| compound | space group | case | functional | remark | N(E) within ~0.4 eV of EF [states/eV per atom] |
|---|---|---|---|---|---|
| Zn₃Au₂Nb | P4/mmm, No. 123 | neutral interstitial N, simulation box of 24 atoms | DFT (PBEsol) | - | 0.401 |
| PtMgBa₂O₆ | Fm3̄m, No. 225 | neutral Ba vacancy, simulation box of 30 atoms | TM | - | 0.735 |
| CaTiSb2 | R3m | Lu substituting for Ca, 1 in 7 | vdW-DF2 | - | 0.612 |
| VTi₂CN₂ | I4mm, No. 107 | neutral vanadium vacancy, simulation box of 30 atoms | vdW-DF2 | - | 0.400 |
| Pt₃Sn₂S₂Se₈ | P3m1, No. 156 | Br incorporated on the S sublattice (next to 3 Pt), site fraction 1/6 | HSE06+D3(BJ) | doubtful: a missing or small moment may come from starting with too little spin, or none | 0.179 |
| ordered ScSe₀.₈S₀.₂ | I4/m, No. 87 | neutral Sc antisite on the Se site, simulation box of 30 atoms | DFT (r2SCAN) | - | 0.617 |
| Ni₂Ir₃La | P6/mmm, No. 191 | neutral Ir antisite on the Ni site, simulation box of 36 atoms | BEEF-vdW | - | 0.945 |
| Al₈Co₄Sc | Immm, No. 71 | Cd incorporated on the Al sublattice (next to 5 Al, 4 Co and 1 Sc), site fraction 1/16 | r²SCAN+SOC | - | 0.659 |